Computed values

[B3LYP-D4/C-PCM with no outer waters] [FeF6]³⁻(aq), octahedral coordination, spin sextet: bond length from Fe to F = 1.981 Å